Calculated properties

Q: What does PET-OMat-S (machine-learned potential) give for PdTiGe [F-43m]?
A: The G_H is 55.39 GPa, the Hill Young's modulus E_H is 146.2 GPa, the E − E(Pnma) is 85.80 meV per atom, the polycrystalline Poisson's ratio ν (Hill average) is 0.320, the polycrystalline P-wave velocity is 5.415 km/s and the polycrystalline shear wave velocity is 2.788 km/s.

Q: What does PET-OMAD-S (machine-learned potential) give for ZrCs2Br5Cl [I4mm] (remark: without LO-TO splitting)?
A: The top zone-centre optical mode is 296 cm⁻¹.

Task: estimate the PBEsol result for SnAg4Sr [F-43m].
Answer: G_H 33.05 GPa, Hill Young's modulus E_H 86.70 GPa, second-order elastic constant C11 110.0 GPa, second-order elastic constant C12 59.99 GPa, second-order elastic constant C44 39.84 GPa and polycrystalline Poisson's ratio ν (Hill average) 0.311

Task: estimate the r2SCAN result for In3Ni5 [Cmmm] (+0.8% biaxial strain in the (010) plane).
Answer: unit-cell parameter a 7.035 Å, lattice constant b 7.926 Å, c-axis length 4.018 Å, ρ 9.457 g cm⁻³, average nearest-neighbor distance 2.600 Å and d_min(Ni–first shell) 2.568 Å

Task: estimate the EAM (force field) result for AlAgTi [P63/mmc].
Answer: second-order elastic constant C44 12.77 GPa, polycrystalline Poisson's ratio ν (Hill average) 0.383, polycrystalline P-wave velocity 4.821 km/s, polycrystalline shear wave velocity 2.103 km/s and Debye temperature from elastic constants 269.8 K

Q: What does vdW-DF-cx give for D019 WIr3 [P63/mmc]?
A: The electronic DOS in a window of about ±0.2 eV centered on the Fermi energy is 0.540 states/eV per atom.

Task: estimate the GAM result for C18H4Br4N4S4 [P-1] (remark: doubtful).
Answer: m_h* (harmonic average over directions) 1.984 mₑ

Task: estimate the PBEsol result for YLuCr2O8 [I-4m2] (spins alternating (001) planes).
Answer: volume per atom 12.7 Å^3/atom

Q: What does PBEsol give for LuCoNiAs2 [P4/nmm] (on the lattice of LaCoNiAs2)?
A: The electronic DOS in a window of about ±0.2 eV centered on the Fermi energy is 0.604 states/eV per atom.

Q: What does GLLB-SC give for Ba2I3Br [P-3m1]?
A: The m_h* (harmonic average over directions) is 0.858 mₑ.

Q: What does HSE06 give for AgPd5 [C2/m] (-2% biaxial strain in the (001) plane)?
A: The computed band gap is 0.00 eV.

Task: estimate the r2SCAN result for TiGe [P63/mmc].
Answer: electronic DOS in a window of about ±0.2 eV centered on the Fermi energy 0.275 states/eV per atom and Fermi velocity averaged over the Fermi surface 3.368 10⁵ m/s